First-principles data

Task: estimate the r2SCAN result for fcc Ir (space group Fm3̄m, no. 225) (remark: not checked against measurements).
Answer: (ħω_p)² 116 eV²